Calculated properties

Formula, Space group, Method, Result
AlCrS3, No. 36, r2SCAN+rVV10, average Al vibrational frequency ω_av 335 cm⁻¹; average Cr vibrational frequency ω_av 229 cm⁻¹; average S vibrational frequency ω_av 271 cm⁻¹
TaMn2B4, No. 71, r2SCAN meta-GGA, average Ta vibrational frequency ω_av 182 cm⁻¹; average Mn vibrational frequency ω_av 257 cm⁻¹; average B vibrational frequency ω_av 615 cm⁻¹
Ba2LaTaO6, P21/c, r2SCAN meta-GGA, average Ba vibrational frequency ω_av 92 cm⁻¹; average La vibrational frequency ω_av 147 cm⁻¹; average Ta vibrational frequency ω_av 173 cm⁻¹; average O vibrational frequency ω_av 350 cm⁻¹
Ba3Ta4O12, No. 229, r2SCAN meta-GGA, average phonon frequency ⟨ω⟩ 320 cm⁻¹; Debye characteristic temperature from the first moment of the phonon spectrum 614 K; largest gap in the phonon spectrum 0 cm⁻¹; zero-point energy 59.5 meV atom⁻¹; specific isochoric heat capacity c_v at T = 298 K 0.286 J/g·K